Calculated properties

amorphous GaZnO_x (Ga/Zn = 2/1), Ga atom (bonded to 5 O; 3.73 Å from the defect) at interstitial H (charge -1; as H on metal; nearest metals Ga at 1.6 Å, Ga at 2.5 Å, Zn at 2.6 Å, Ga at 2.9 Å and Ga at 3.1 Å); LAK on r²SCAN geometries (remark: such values missed their lab check; a learned potential made the glass; usually not the lowest form at this charge); nuclear quadrupole coupling constant C_Q of ⁷¹Ga: -15.9 MHz
Rh(C2H4)2(2,4-pentanedionate) adsorbed on Rh(211) with a precoverage of 7.3 CO per nm², 1.78 nm² cell, acac: acetylacetonate; r²SCAN+rVV10//rev-vdW-DF2 (remark: the same calculation in rev-vdW-DF2 missed its lab check on clean surfaces; the slab's lower magnetic state isn't used); E_ads (negative if bound): -2.11 eV
hydroxylated α-cristobalite SiO2(101) (single silanols, 4.9 OH/nm²), reaction O-H* + GeCl4 + NH3 → O-GeCl3* + NH3·HCl (first ligand exchange), slab area 1.63 nm² per cell; HSE06-D3(BJ)//r²SCAN+rVV10 with a ωB97M-V cluster correction (remark: r2SCAN+rVV10 missed its lab check on barriers); activation energy from the adsorbed state: 0.19 eV; relative energy of the TS (separated reactants = 0): -1.01 eV; reverse barrier from the adsorbed products: 0.78 eV
bare Ge(100), with buckled dimers (p(2×2)), band of the skeletal bend at Ge bonded to three Ge and N (mixed with the motion of the slab's own bonds; skeletal bend at N bonded to two C and Ge; one mode per cell) at the reacting site after the step Hf(NMe2)4 → Hf(NMe2)3* + NMe2*, 1.3 nm² cell; r²SCAN+rVV10 (remark: the product may have lower forms); weight of the assigned motion in the band: 30 %
hydroxylated anatase TiO2(001) slab with 4.7 terminally bound OH per nm² of surface, C atom (in C4H12NSi; bonded to 3 H and C; one of 2 alike) of the adsorbed product of the step O-H* + SiH2(NEt2)2 → O-SiH2(NEt2)* + HNEt2, coverage = 0.78/nm2; HSE06 ΔSCF on r²SCAN+rVV10 geometries (remark: not checked against measurements; the real surface's full reconstruction is left out; the product may have lower forms); C 1s BE shift relative to C bonded to 3 H and C in isolated gas-phase BDEAS: -0.36 eV
orthorhombic ordered Mg0.5Zn0.5O (Pmc21), Na in an interstitial position, chemically ordered alloy; DD-RSH-CAM; shortest Na–O bond length, q = +1: 2.15 Å
amorphous InZnO_x (In/Zn = 1/2), O atom (of a hydroxyl; neighbours Zn at 2.05 Å (which has 4 O), Zn at 2.10 Å (5 O), In at 2.30 Å (6 O); H at 0.969 Å; 0.97 Å from the defect) at interstitial H (charge +1; as a hydroxyl; nearest metals Zn at 2.4 Å, Zn at 2.5 Å, Zn at 2.6 Å, Zn at 2.7 Å and In at 2.7 Å); r²SCAN with a full core hole (remark: such values missed their lab check; a learned potential made the glass); chemical shift of the O K absorption edge onset vs. the same atom with the defect absent: 1.84 eV; O K-edge XANES centroid shift (same atom, with defect minus without): 0.91 eV
As_2O≡Ga• near Al2O3 on cation-terminated In0.5Ga0.5As(001), 0.5 Å into the In0.5Ga0.5As from interface 1, the upper cation-terminated (001) face of In0.5Ga0.5As against Al2O3, total charge 0, reaction: among the atoms of Ga• + NH3, a step that breaks N-H and forms Ga-H and Al-O; RPBE + transition-state theory with a kT/h prefactor (remark: one path at one site in one model; a more direct path may be much lower; not checked against measurements); common logarithm of the forward rate coefficient in s⁻¹, with zero-point correction, at 125 °C: -3.4; common logarithm of the forward rate coefficient in s⁻¹, with zero-point correction, at 400 °C: 3.5
ferroelectric orthorhombic (Pca2_1) Hf0.5Zr0.5O2(111) sandwiched between short-circuited Pt(111) electrodes, 6 cation planes thick, ordered alloy, fcc Pt strained to fit the film, abrupt single-domain model, polarization counted from cubic fluorite, with Nb in place of all the outermost cations and 1/2 O added for each outermost cation at its top interface; PBEsol on r²SCAN+rVV10 geometries (remark: not checked against measurements; an electrode reconstructed; rough, as the potential in the film isn't linear; such voltages were far off in lab checks, mostly with the wrong sign); Vbi at D = 0 (top electron barrier minus bottom): -0.44 V
HfO2 in the polar orthorhombic Pca2_1 structure with La replacing 6.25% of the cations and O vacancies on 1.56% (compensating) and 3.12% (uncompensated) of the O sites, cell relaxed to zero stress, single Hf30La2O61 SQS, all units switched together through Pbcm, oxygen penetrating the cation planes; r²SCAN+rVV10 (remark: not checked against measurements; an electronic state is unsure); E_reversed − E_initial (dopants fixed in place): 8.0 meV per formula unit; spontaneous polarisation along c, taken as half the switched charge: 70.4 μC/cm²
polar orthorhombic hafnia (Pca21), O vacancy complexed with Y replacing Hf, charge +2, spin 1/2, on the O site with 3 Hf at a mean 2.10 Å, about C1 symmetry, nucleus: Y with 7 O at 2.17 to 2.82 Å, part of the defect, 2.34 Å from the atom with the most spin; PBEsol on HSE06 geometries (remark: the electron may be partly the host's own; the isotropic part lacks core polarization); isotropic part of the ⁸⁹Y hyperfine tensor: 1.04 MHz; A_dip(⁸⁹Y) (A∥ = A_iso + 2A_dip): -0.65 MHz
β-gallium(III) oxide, K replacing Ga, charge +1, spin 3/2, on the Ga site with 4 O at a mean 1.84 Å, about C1 symmetry, nucleus: K with 6 O at 2.22 to 3.22 Å, part of the defect, 2.22 Å from the atom with the most spin; HSE06 hybrid DFT (remark: a lower, rearranged state exists); integrated spin magnetization in the atom's Voronoi volume: 0.049 electrons; atomic s spin population ρs (PAW sphere): 0.003 electrons; atomic p spin population ρp (PAW sphere): 0.027 electrons; d-projected spin magnetization within the atom's PAW sphere: 0.008 electrons